Formula, Symmetry, System, Functional, Remark, Mean electron mass [m_e]
HfGeO4, Cmmm, -, WC, -, 0.32
scheelite RbReO4, -, -, PBE, -, 2.54
In2GaYN4, Pm, -, r²SCAN, -, 0.14
ordered NaTa0.5Nb0.5O3, R-3, -, r²SCAN, doubtful, 0.50
Li2NaAs, Fm-3m, -, SCAN, -, 0.30
PbHgS2, P-4m2, -, LDA, -, 0.24
In2GaP3, I-4m2, "(110) biaxial strain, ε = -3%", TASK, -, 0.21
YAlO3, I4/mcm, -, PBE, -, 0.66